| crystal | system | method | remark | result |
|---|---|---|---|---|
| amorphous oxide of Ga and Zn in the atomic ratio 1:5 | O atom (neighbours Zn at 1.88 Å (which has 4 O), Zn at 1.89 Å (3 O), Zn at 1.95 Å (4 O), Zn at 2.09 Å (5 O); 2.82 Å from the defect) at interstitial H (charge -1; as H on metal; nearest metals Zn at 1.6 Å, Zn at 1.8 Å, Zn at 3.0 Å, Zn at 3.0 Å and Zn at 3.2 Å) | r²SCAN | such values missed their lab check; a learned potential made the glass; usually not the lowest form at this charge | quadrupole coupling C_Q of ¹⁷O 1.18 MHz; field-gradient asymmetry η 0.53 |
| a-In–Ga–Zn–O with cation ratio In:Ga:Zn = 5:1:3 | O atom (bonded to 1 In, 1 Ga and 1 Zn; 2.66 Å from the defect) at interstitial H (charge -1; as H on metal; nearest metals Zn at 1.7 Å, In at 1.9 Å, Zn at 2.5 Å, Ga at 2.9 Å and In at 3.2 Å) | r²SCAN | such values missed their lab check; a learned potential made the glass; usually not the lowest form at this charge | quadrupole coupling C_Q of ¹⁷O 5.14 MHz; field-gradient asymmetry η 0.65 |
| amorphous oxide of In and Zn in the atomic ratio 1:2 | O atom (bonded to 2 In and 2 Zn at 1.94 to 2.20 Å), pristine, quenched model 3 | LAK on r2SCAN geometries | such values missed their lab check; a learned potential made the glass | quadrupole coupling C_Q of ¹⁷O -1.51 MHz |
| amorphous oxide of In and Ga in the atomic ratio 1:2 | O atom (bonded to 1 In and 2 Ga; 3.11 Å from the defect) at an O vacancy holding two H (charge +2; as one H on metal and a hydroxyl; the missing O was bonded to 2 Ga; nearest metals Ga at 1.8 Å, Ga at 2.0 Å, Ga at 2.7 Å, In at 3.3 Å and In at 3.5 Å) | HSE06 on r2SCAN geometries | such values missed their lab check; a learned potential made the glass | quadrupole coupling C_Q of ¹⁷O 5.51 MHz |